SnTiGe2Te2 in P4mm was studied in PBEsol, where its volume equals 21.9 Å³ per atom.
Within vdW-DF3-opt1, AgAl3P2Se2 in P-4m2 is found to have a volume of 22.4 Å³ per atom.
Within GW (G₀W₀@r²SCAN), Sr2H4SeS3 in Cm (-1% uniaxial strain along [001]) is found to have a theoretical band gap E_g of 5.56 eV.
Within HSE06, AlGaS2Se in Cm is found to have a unit-cell parameter a of 3.703 Å, a b-axis length of 5.439 Å, a lattice constant c of 6.620 Å, a crystal density of 3.437 g cm⁻³, an average nearest-neighbor distance of 2.307 Å and an Al–neighbour distance averaged over the 4 closest atoms of 2.304 Å.